crystal  case  theory  remark  O 1s core-level shift (CLS) from the mean O binding energy in the pristine film [eV]
amorphous InGaZnO$_4$ (a-InGaZnO$_4$)  O atom (neighbours Zn at 1.95 Å (which has 6 O), Ga at 1.95 Å (6 O), Zn at 2.00 Å (5 O), In at 2.17 Å (7 O)), non-defective cell, melt-quench realization 7  r²SCAN ΔSCF  not checked against measurements; a learned potential made the glass  -0.80